With r²SCAN+rVV10, we obtain for NbCr2Se6 (C2/m) a total magnetic moment per atom of 0.58 μB/atom.